Computed values

r²SCAN+rVV10+SOC predicts that a neutral Zn-on-Ge antisite (Zn(Ge)) (site 1 of 3) in Ge4SnSr2Zn3 in P-4m2 (30-atom cell) has an electronic density of states near the Fermi level (within about 0.4 eV) of 0.252 states/eV per atom.